Task: estimate the hybrid DFT (HSE06) result for PbPdLa [P-6m2] (on the lattice of LaPdGa).
Answer: average DOS within approximately ±0.2 eV of the Fermi level 0.497 states/eV per atom and Fermi-surface average of v_F 5.335 10⁵ m/s

Q: What does DFT-PBEsol give for Pd4PtNi5 [C2/m]?
A: The average DOS within approximately ±0.2 eV of the Fermi level is 1.556 states/eV per atom, the spin polarization ratio near the Fermi energy is -70.78 % and the highest spin magnetic moment among all atomic sites is 0.786 μ_B.

Task: estimate the PBEsol+SOC result for PdCo₂Fe [P4/mmm].
Answer: average DOS within approximately ±0.2 eV of the Fermi level 0.913 states/eV per atom, highest spin magnetic moment among all atomic sites 2.761 μ_B and largest magnitude of the atomic orbital moment μ_L 0.086 μ_B

Q: What does hybrid DFT (HSE06) give for Au₃AgPt₂Cr₂ [Fmmm]?
A: The average DOS within approximately ±0.2 eV of the Fermi level is 0.303 states/eV per atom, the spin polarization ratio near the Fermi energy is 58.66 %, the polycrystalline shear modulus in the Voigt-Reuss-Hill approximation is 44.10 GPa, the polycrystalline Young's modulus (Hill) is 120.4 GPa, the highest spin magnetic moment among all atomic sites is 3.967 μ_B and the VRH Poisson's ratio is 0.365.